Calculated properties

triclinic As4S3O (space group P1) | HSE06+D3(BJ) (remark: doubtful: the cell and its end members may not have kept one structure) | energy relative to the composition-weighted average of AsS and AsO in their C2/m forms: 17.85 meV per atom